We ran HSE06-D3(BJ)//r2SCAN+rVV10 on the reaction Ta-O-H* + AlMe3 → Ta-O-AlMe2* + CH4 (next cycle's ligand exchange; following O-H* + TaCl5 → O-TaCl4* + HCl and then O-TaCl4* + H2O → O-TaCl3(OH)* + HCl and then O-TaCl3(OH)* + H2O → O-TaCl2(OH)2* + HCl and then O-TaCl2(OH)2* + H2O → O-TaCl(OH)3* + HCl and then O-TaCl(OH)3* + H2O → O-Ta(OH)4* + HCl; the grafted Ta is bonded to one O and one OH of the surface) on (101) surface of α-cristobalite SiO2 with 4.9 Q³ silanols per nm² (1.63 nm² cell) (remark: r2SCAN+rVV10 missed its lab check on barriers) and found that its forward barrier from the adsorbed state is 0.78 eV, its E(TS) − E(separated reactants) is -0.71 eV and its reverse energy barrier from the product state before desorption is 2.03 eV.

When the ligand transfer F* + GeCl4 → Cl* + GeFCl3, which hands Cl to a top Al atom (originally bonded to 2 O and 2 F) on amorphous Al2O3 film surface carrying 7.2 fluorine atoms per nm² (1.11 nm² cell) is calculated with HSE06-D3(BJ)//r2SCAN+rVV10 (remark: r2SCAN+rVV10 missed its lab check on barriers; a lower path may exist; one patch of a glass that a learned potential made; the surface is metastable, as it has a lower form), the activation energy Ea, referenced to the adsorbed state is 0.91 eV, the energy of the TS referenced to the separated reactants is 0.19 eV, the transition-state energy relative to the adsorbed products is 0.33 eV and the effective activation energy Ea,eff (largest uphill climb from any state to a later one, desorption included) is 1.02 eV.

We ran RPBE//r2SCAN+rVV10 on the etch step (*N)2(*NH)SiCl + HF(g) → (*N)2SiClF···*NH2 (HF adding across the Si-N back bond (to *NH)) on β-Si3N4(0001) (NH2: 6.0 nm⁻², NH: 6.0 nm⁻²) (1.50 nm² cell) (remark: r2SCAN+rVV10 missed its lab check on barriers; a higher saddle may lie on the way) and found that its forward barrier from the adsorbed state is 1.87 eV.

We ran HSE06-D3(BJ)//r2SCAN+rVV10 with a ωB97M-V cluster correction on the etch step (*Ge)3GeH + MeOH(g) → (*Ge)3Ge(OCH3) + H2(g) (MeOH replacing H) on (111)-oriented germanium in which every top surface atom carries one H atom (1.25 nm² cell) (remark: r2SCAN+rVV10 missed its lab check on barriers) and found that its forward barrier from the adsorbed state is 1.87 eV, its ΔE‡ measured from the separated reactants is 1.67 eV, its backward activation energy Ea,b (adsorbed products as reference) is 1.82 eV and its largest forward energy span between any two states of the reaction profile, including desorption is 1.87 eV.